First-principles data

tetragonal α-cristobalite SiO₂(101) with single silanols (4.9 per square nanometre) and 4.9 added HCl per square nanometre, one impact of a neutral 25 eV Ar atom, normal incidence, impact parameter 1.69 Å to H (0.7 Å above the top) and 1.79 Å to O (at the top), slab at 0 K / r2SCAN molecular dynamics (remark: not checked against measurements; a longer run might end differently; one trajectory, not a mean) / number of the slab's bonds left broken (between the atoms that remain, after relaxing): 0.00